Simulation summary

## zinc-blende InP (F-43m), Ga on P's site, charge -1, spin 1/2, about C1 symmetry, nucleus: In with 1 Ga at 2.53 Å and 3 P at 2.57 to 2.61 Å, 2.53 Å from the atom with the most spin
HSE06 results
remark: the isotropic part lacks core polarization
smallest-magnitude principal component of the indium-115 hyperfine interaction: 41.6 MHz
principal ¹¹⁵In hyperfine coupling constant of intermediate magnitude: 48.4 MHz
principal ¹¹⁵In hyperfine coupling constant of largest magnitude: 85.7 MHz

## a-InGaZnO (In:Ga:Zn = 3:2:1), O atom (bonded to 2 In and 1 Zn; 2.95 Å from the defect) at an O vacancy holding one H (charge +1; as H on metal; the missing O was bonded to 3 In; nearest metals In at 2.0 Å, In at 2.5 Å, In at 3.2 Å, In at 3.3 Å and Ga at 3.5 Å)
r2SCAN results
remark: such values missed their lab check; a learned potential made the glass
nuclear quadrupole coupling constant C_Q of ¹⁷O: 4.36 MHz
electric-field-gradient (EFG) asymmetry η: 0.43

## MoS2 (2H polytype, P63/mmc) containing 7.7×10²⁰ Os atoms per cm³ on 4.17% of its Mo lattice sites, bulk, neutral dopants in a periodic supercell, pristine r2SCAN+rVV10 lattice constants, C2v site symmetry, SOC neglected
TASK on r²SCAN+rVV10 geometries results
remark: not checked against measurements
ΔE of the lowest split CBM level (doped minus undoped): -0.271 eV
lowest-sublevel spectral weight of the split conduction band minimum (CBM): 11 %
shift of the second-lowest split CBM level upon doping: -0.018 eV
spectral weight of the second-lowest level of the split conduction band edge: 65 %
energy change from undoped to doped crystal for the third-lowest sublevel of the conduction band minimum: 0.207 eV
third-lowest split CB-edge level spectral weight: 9 %

## amorphous In-Ga-Zn oxide (In:Ga:Zn = 1:3:6), Ga atom (neighbours O at 1.86, 1.88, 1.93 and 2.17 Å; H at 1.63 Å; nearest metal Zn at 2.89 Å; 1.63 Å from the defect) at an O vacancy holding one H (charge -1; as H on metal; the missing O was bonded to 1 In, 1 Ga and 2 Zn; nearest metals Zn at 1.6 Å, Zn at 1.8 Å, Ga at 2.2 Å, In at 2.3 Å and Zn at 2.6 Å)
r2SCAN results
remark: such values missed their lab check; a learned potential made the glass; it may ionize in a larger cell; metals trap two of the electrons, and in HSE06 such forms are almost never as stable as charge +1
NQCC C_Q for Ga-71: -11.9 MHz
electric-field-gradient (EFG) asymmetry η: 0.63

## Al2AsSb (P-4m2), Ir dopant on an Al site, ordered alloy
DD-RSH-CAM results
remark: spin-orbit coupling matters here, and is left out; less sure for a partly filled d or f shell
(0/+1) CTL above the VBM: 0.29 eV
(0/+1) CTL below the CBM: 1.13 eV
(−1/0) CTL above the VBM: 1.20 eV
(−1/0) CTL below the CBM: 0.22 eV

## reaction Al(C2H5)(EtCp)* → Al(EtCp)* + C2H5* on Al-terminated Ni2Al3(10-11)
harmonic transition-state theory on rev-vdW-DF2 results
remark: this method missed its lab check on barriers; the barrier may be too low, as DFT didn't follow the whole path; the barrier may be far too high, as the path may not begin at the reactant's lowest pose
log10 of the reverse rate coefficient in s⁻¹ per surface site at 300 °C, for unit coverages of the reacting species: 5.8

## the reaction Mo((CH3)3CN)2Cl2* → Mo((CH3)3CN)2Cl* + Cl* on Mo(110) precovered with 14.3 Al per nm², 1.75 nm² cell
harmonic transition-state theory on r²SCAN+rVV10//rev-vdW-DF2 results
remark: the same calculation in rev-vdW-DF2 missed its lab check on clean surfaces' barriers; may be too fast, as any rise to the separated fragments isn't counted
log10 of the reaction probability per gas-surface collision at 300 °C: 0.0

## amorphous phase of As2Se3, reaction Se-Se + H2 → Se-H + H-Se of one molecule with one Se-Se bond, at one typical 2.36 Å bond, attacked Se bonded to 1 Se and 1 As, leaving Se bonded to 1 Se and 1 As at 97° to the bond
rev-vdW-DF2 on r²SCAN+rVV10 geometries results
remark: barely checked against measurements; a learned potential made the glass; other bonds change too; probably about 0.2 eV too low, to judge by coupled cluster on molecules
ΔE‡ (relative to the separated gas molecule and glass): 1.33 eV
transition-state energy above the molecule's lowest state beside the bond: 0.75 eV